Calculated properties

| Compound | System | Method | Remark | Nuclear quadrupole coupling constant C_Q of ¹⁷O [MHz] |
|---|---|---|---|---|
| amorphous Ga-Zn mixed oxide with a molar Ga-to-Zn ratio of 1:1 | O atom (bonded to 3 Ga at 1.87 to 1.92 Å), non-defective cell, melt-quench realization 3 | r2SCAN with semicore states | such values missed their lab check; a learned potential made the glass | 5.97 |